## Ti2Rh8Zn3InGa2 [I4/mmm]
DFT (PBEsol) results
calculated band gap Eg: 0.00 eV